| Crystal | Symmetry | Method | Calculated E_gap with SO coupling [eV] |
|---|---|---|---|
| calcium tin nitride (Ca4Sn2N) | I4_1/amd | HSE06 | 0.00 |
| La2Rh4SnSb3 | P-4m2 | r2SCAN | 0.00 |